Simulation summary

Ta2RuNiSn2 in I-42d / r²SCAN / mh* (harmonic average over directions): 0.539 m_e